Computed values

PBEsol run on Mg4STe3 (space group Cm) finished: transverse elastic wave velocity in the polycrystal = 1.914 km s⁻¹, Debye temperature from elastic constants = 205.7 K
GFN1-xTB (tight binding) run on Ga3AlNAs3 (space group Pm), +1% biaxial strain in the (001) plane finished: strain energy Es = 1.584 meV atom⁻¹, avg. in-plane stress (+ = tension) = 1.200 GPa
r²SCAN+D4 run on CdGa2O4 (space group P-42m), under biaxial strain of +1.2% in the (001) plane finished: total (electronic + ionic) dielectric constant = 7
LDA run on ZrRh2 (space group Fd-3m), lattice parameters set to ZrCo2 values finished: DOS near EF (about ±0.2 eV) = 0.859 states/eV per atom
r2SCAN run on Cd4Sn2SeTe5 (space group P3m1) finished: D_calc = 6.809 g/cm3, average nearest-neighbor distance = 3.021 Å, unit-cell edge length a = 4.334 Å, lattice parameter c = 21.04 Å, average nearest-neighbor distance at the 6-coordinate Cd site = 3.031 Å
HISS run on GdAgO (space group P4/nmm) finished: mean atomic volume = 19 Å3/atom
MS-B86bl run on Hf2ZrIr6Pt3 (space group C2/m), -1.5% biaxial strain in the (001) plane finished: mean atomic volume = 15 Å3/atom
HSE06+D3 run on VNO5 (space group P4/nmm) (remark: without LO-TO splitting) finished: highest optical phonon frequency at Γ = 1175 cm-1
Stillinger-Weber (force field) run on CdZn3S3Se (space group R3m) finished: bulk modulus K = 79 GPa
PBEsol run on Sr6Ag3AlSn2 (space group C2) finished: mean atomic volume = 32 Å3/atom
HSE06 run on Ti2Sn (space group Cmmm) finished: formation energy = -0.3 eV/atom
PBEsol run on LiCa4B3N6 (space group Im-3m) finished: theoretical minimum direct band gap = 3.015 eV
Stillinger-Weber (force field) run on Hg4SSe2Te (space group I-42m) finished: mean atomic volume = 29 Å3/atom
HSE06 run on Ti2GaO (space group R3m) (remark: without LO-TO splitting) finished: highest optical phonon frequency at Γ = 526 cm-1
PBEsol run on YPdCdGe2 (space group I-4m2) finished: formation energy = -0.6 eV/atom
BLYP run on Ni3SnN (space group Pm-3m) finished: DOS near EF (about ±0.2 eV) = 0.878 states/eV per atom
HSE06 run on CrAl3 (space group I4/mmm) (remark: not the ground state) finished: theoretical VBM–CBM gap = 0.0 eV
HSE06 run on BaSr2AlO (space group P4/mmm) finished: mean atomic volume = 29 Å3/atom
PBEsol+DMFT run on TiNi2Al (space group Fm-3m) finished: largest paramagnetic-state d-shell local moment at long times = 0.115 μ_B, max. instantaneous d moment = 1.605 μ_B, ratio of the quasiparticle effective mass to the band mass = 1.288
PBEsol+D3 run on cubic RbMgCl3, under biaxial strain of +0.5% in the (110) plane finished: strain energy Es = 0.088 meV atom⁻¹, avg. in-plane stress (+ = tension) = 0.386 GPa
HSE06 run on Pb3SiGe4 (space group R3m) finished: DOS near EF (about ±0.2 eV) = 0.262 states/eV per atom
r2SCAN run on AgAl (space group Cmcm), on the lattice of AgSn finished: average nearest-neighbor distance = 2.732 Å, average nearest-neighbor distance at the 7-coordinate Al site = 3.016 Å
optPBE-vdW run on BaGaAlSe4 (space group P4/nbm), under biaxial strain of +1.5% in the (001) plane finished: theoretical VBM–CBM gap = 1.9 eV
LDA run on Ga3AlP4 (space group P-4m2) finished: theoretical VBM–CBM gap = 1.4 eV
SevenNet-l3i5 (machine-learned potential) run on IrCo2AlGa2 (space group I4mm) finished: formation energy = -0.5 eV/atom
evGW@r²SCAN run on Ba2InO3Br (space group P4/nmm), under biaxial strain of +1% in the (001) plane finished: theoretical minimum direct band gap = 4.231 eV
LDA run on BaSrLa2Se6 (space group Cm) (remark: doubtful: it includes the strain energy of another functional's geometry) finished: formation energy = -1.7 eV/atom
PBEsol run on LiBeAs (space group P4/nmm) finished: formation energy = -0.5 eV/atom
PBEsol+U run on Cd2ZnS2Se (space group Imm2) finished: mean atomic volume = 24 Å3/atom
r²SCAN+D3(BJ) run on RbLiSnCl6 (space group P312) finished: formation energy = -1.7 eV/atom
r2SCAN run on KTlSi (space group P-6m2) finished: formation energy = 0.1 eV/atom
PBEsol run on PbHg2TeSSe (space group P21), lattice parameters set to CdHg2TeSSe values finished: average nearest-neighbor distance at the 4-coordinate Pb site = 2.970 Å